| formula | symmetry | case | functional | azimuthally averaged tensile surface stress [N/m] |
|---|---|---|---|---|
| SnGaBa2As | P2_1/m | (10-1) facet, terminated by Sn over Ba | r2SCAN+rVV10 | -0.5 |
| Fe4CaO6 | Cmcm | (001) facet, terminated by half a layer of O over Fe | r2SCAN+U | 0.4 |
| Bi3SbSe3 | P2_1/m | (001) facet, terminated by BiSe2 over 2 Bi | r2SCAN+rVV10 | -0.1 |
| Ga3Sc5 | P6_3/mcm | (0001) facet, terminated by half a layer of Sc over Sc3Ga3 | r²SCAN | 0.1 |